Simulation summary

r2SCAN run on cubic InPtY4 (space group F-43m, no. 216) finished: ΔEf = -0.76 eV atom⁻¹
PBEsol run on tetragonal PtCaSi3 (space group I4mm, no. 107) finished: ΔEf = -0.72 eV atom⁻¹
r2SCAN+rVV10 run on orthorhombic Sn2MgO3 (space group Cmcm, no. 63) finished: ΔEf = -1.86 eV atom⁻¹
r2SCAN run on CaZnSeS (space group P3m1) finished: ΔEf = -1.44 eV atom⁻¹